First-principles data

At the HSE06-D3(BJ)//r2SCAN+rVV10 level, the reaction Hhfac → hfac* + H* (by O-H scission, opening one of the surface's Si-O bonds; Hhfac = hexafluoroacetylacetone (enol)) on amorphous SiO2 surface with an OH density of 4.1 nm⁻² (1.45 nm² cell) (remark: not checked against measurements; one patch of a glass that a learned potential made; the slab has a lower form) shows an energy of the adsorbed products relative to the separated reactants of -0.24 eV.

According to RPBE//rev-vdW-DF2, cyclo[CCH(O)CHCHCHCH]* + O* → cyclo[CCCH(O)CHCHCH]* + OH* on Ru(10-11) (remark: not checked against measurements) has a reaction energy with each species adsorbed separately of 0.60 eV.

According to rev-vdW-DF2, the fragmentation of an adsorbed star-shaped C4 cluster into adsorbed CCC and a carbon adatom on molybdenum (110) (star-C4: three bare carbon atoms around a fourth) (remark: not checked against measurements) has a reaction energy with each species adsorbed separately of -1.58 eV.

At the RPBE//rev-vdW-DF2 level, the decomposition step of surface-bound cyclic C(CHCH3)CHCHCHCH to cyclic C(CHCH2)CHCHCHCH plus adsorbed H on Rh(211) (remark: not checked against measurements) shows a reaction energy with each species adsorbed separately of -0.34 eV.

According to rev-vdW-DF2, Cl atom transfer from adsorbed AlH2Cl to the Al-terminated Al3Ti(110) surface, leaving AlH2* (remark: this method puts whole depositions too far uphill) has a reaction energy with each species adsorbed separately of 0.30 eV.

According to r2SCAN+rVV10//rev-vdW-DF2, the elementary step Co(CH3CH(CH3)NCHCNCH(CH3)CH3)(ads) → Co(ads) + CH3CH(CH3)NCHCNCH(CH3)CH3(ads) on the mixed Co/Si-terminated CoSi(100) surface (remark: this method puts whole depositions too far uphill; the energy of spin polarization is rev-vdW-DF2's; the slab's lower magnetic state isn't used) has a reaction energy with each species adsorbed separately of 0.74 eV.

According to r2SCAN+rVV10, the reaction Ga(CH3)3(g) → Ga(CH3)2* + CH3* (dissociative adsorption) at two neighbouring rebonded atoms at a step's foot (bare Si and bare Si) on stepped silicon (001)-(2×1) surface, rebonded SB edge structure, all other surface sites capped by H (4.73 nm² cell) (remark: not checked against measurements) has a reaction energy from separated reactants to product of -3.01 eV.

According to RPBE//rev-vdW-DF2, the reaction MoCp2* → Mo(Cp)* + (Cp)* on Si-terminated tetragonal MoSi2(112) (remark: this method puts whole depositions too far uphill; the surface itself rearranges) has a reaction energy with each species adsorbed separately of -2.09 eV.

According to optB88-vdW//rev-vdW-DF2, the reaction AlBrCl* → AlCl* + Br* on Al/Sc-terminated Al3Sc(111) (remark: this method puts whole depositions too far uphill) has a reaction energy with each species adsorbed separately of -0.12 eV.

At the rev-vdW-DF2 level, the splitting of adsorbed IrF into iridium and fluorine adatoms on the (211) face of iridium already covered with 11.0 oxygen atoms per square nanometer (1.09 nm² cell) (remark: this method puts whole depositions too far uphill; the layer rearranges into a higher form than its reference, and a lower one may exist; an adsorbed state may be short-lived; the search may have missed a lower arrangement of the layer) shows a reaction energy with each species adsorbed separately of 0.14 eV.

At the rev-vdW-DF2 level, the reaction HCN* → CH* + N* on Al-terminated RuAl(100) (remark: not checked against measurements) shows a reaction energy with each species adsorbed separately of 0.37 eV.